First-principles data

BaSrSi8O18 [P312]
functional: r2SCAN
ρ: 3.613 g cm⁻³
nearest-neighbor distance averaged over all atoms: 1.703 Å
unit-cell parameter a: 6.457 Å
c-axis length: 9.390 Å
average nearest-neighbor distance around Ba (CN = 6): 2.741 Å
average nearest-neighbor distance around Sr (CN = 6): 2.705 Å

Hf$_4$InPC$_2$ [P$\bar{6}$m2, no. 187]
functional: HSE06
density of states within about 0.2 eV of the Fermi energy: 0.306 states/eV per atom

BaMgTe$_2$ [Cmcm, no. 63]
functional: HSE06
computed electronic band gap: 2.12 eV

Zr$_3$Ir$_2$AgAl$_3$ [P$\bar{6}$2m, no. 189]
functional: r2SCAN
cell volume per atom: 17.7 A^3/atom

FrRb$_2$Ag$_3$Sb$_2$ [R$\bar{3}$m, no. 166]
functional: PBEsol
remark: doubtful
static k value: 13.0

In$_2$PdNi [P4/mmm, no. 123], +4.5% shear deformation between [001] and [100]
functional: HSEsol
density of states within about 0.2 eV of the Fermi energy: 0.310 states/eV per atom
average electron speed at the Fermi level: 9.707 10⁵ m/s
strain energy per atom: 6.832 meV/atom
shear stress: 2.901 GPa

Sc$_2$ZrN$_3$ [Immm, no. 71]
functional: HSE12s
computed electronic band gap: 0.00 eV

copper(I) tetracyanoborate (CuBC$_4$N$_4$) [P$\bar{4}$3m, no. 215], +2.4% (111) biaxial strain
functional: LDA
strain energy per atom: 2.491 meV/atom
⟨σ$_∥$⟩ (tension positive): 1.351 GPa

Zr$_5$Ir [Cmmm, no. 65], using the Nb$_5$Ir cell parameters
functional: WC
density of states within about 0.2 eV of the Fermi energy: 1.173 states/eV per atom

Mg$_2$ScSn [P4/mmm, no. 123], +1.2% (001) biaxial strain
functional: WC
cell volume per atom: 21.9 A^3/atom

KZrO$_3$ [C2/m, no. 12]
functional: PBEsol
wavenumber of the lowest-lying optical phonon at the Brillouin zone centre (negative if imaginary): 93.66 cm^-1
mean high-frequency relative permittivity: 3.961
orientationally averaged refractive index in the long-wavelength limit: 1.990

BaIn2Sb [P4mm]
functional: SCAN+rVV10
formation energy per atom: -0.62 eV/atom

TiBiS$_2$ [P$\bar{6}$m2, no. 187], using the TiBiSe$_2$ cell parameters
functional: r2SCAN
remark: without LO-TO splitting
highest optical phonon frequency at Γ: 349 cm^-1

Ti$_4$NbCo$_3$ [P4/mmm, no. 123]
functional: PET-OMat-S (machine-learned potential)
cell volume per atom: 14.3 A^3/atom

SrAg$_2$PbCl$_6$ [R$\bar{3}$, no. 148]
functional: MN12-SX
computed minimum direct band gap: 4.787 eV

RuPt$_2$Li [P4/mmm, no. 123]
functional: WC
density of states within about 0.2 eV of the Fermi energy: 0.931 states/eV per atom
average electron speed at the Fermi level: 3.814 10⁵ m/s